Compound & Space group & System & Theory & Remark & Top optical phonon [cm⁻¹] \\
\hline
hexagonal FePdNi & P6̄m2, hexagonal & - & EAM (force field) & without LO-TO splitting & 266 \\
rhombohedral WMo₂Ni & R3̄m, rhombohedral & - & PET-OMat-S (machine-learned potential) & without LO-TO splitting & 226 \\
trigonal AgHf₂N₃ & P3̄m1, trigonal & - & PBEsol & without LO-TO splitting & 611 \\
monoclinic PbCd₂S₃ & C2/c, monoclinic & - & PET-OMAD-S (machine-learned potential) & without LO-TO splitting & 265 \\
NiCoAl4 & P3m1 & - & PET-OMat-S (machine-learned potential) & without LO-TO splitting & 360 \\
tetragonal Ni₄BSi & P4/mmm, tetragonal & - & MACE-MPA-0 (machine-learned potential) & without LO-TO splitting & 430 \\
monoclinic Co₂Nb₃Ge₄ & C2/m, monoclinic & - & PET-OMat-S (machine-learned potential) & without LO-TO splitting & 322 \\
monoclinic InGaAlSb₃ & Cm, monoclinic & -1.5% uniaxial strain along [001] & HSE06 & without LO-TO splitting & 314 \\
trigonal IrNi₃Au₆Al₂ & P3m1, trigonal & - & PET-OMat-S (machine-learned potential) & without LO-TO splitting & 318 \\
monoclinic Cs₂BiSbO₄ & C2, monoclinic & - & PBEsol & without LO-TO splitting & 589 \\
hexagonal MnGa₂Al₆ & P6̄2m, hexagonal & - & HSE06 & without LO-TO splitting & 338 \\
tetragonal Ru₁₂AlSi₃ & P4/mmm, tetragonal & - & PBEsol & without LO-TO splitting & 304 \\